Calculations on [TiO(C₆H₄NO₂)(OH)₃]2- (solvent: water) (distorted octahedral, singlet, ligand bound by 1 carboxyl O and 1 ring N; ligand, in any protonation state: picolinate) with ωB97M-V/SMD//B3LYP-D4 with no outer waters yield a Wiberg bond order from Ti to the ligand's ring N of 0.24, a Wiberg bond order from Ti to the ligand's carboxyl O of 0.15, a Wiberg bond order from Ti to oxo of 1.72, a lowest Wiberg bond order from Ti to hydroxide of 0.64 and a highest Wiberg bond order from Ti to hydroxide of 0.65.